ZnWO$_{4}$ (zinc tungsten oxide) (P2/c) by r²SCAN => total magnetic moment per atom 0.00 Bohr magnetons per atom